| crystal | case | method | remark | charge state stable for all Fermi levels in the Ge band gap [e] |
|---|---|---|---|---|
| P substituting for the Ge atom at a dangling-bond site (three Ge back bonds) near the GeO2/Ge(001) interface | at a depth of 1.4 Å in the Ge from interface 2 | HISS | one site in one model; shallow levels aren't counted | 0.00 |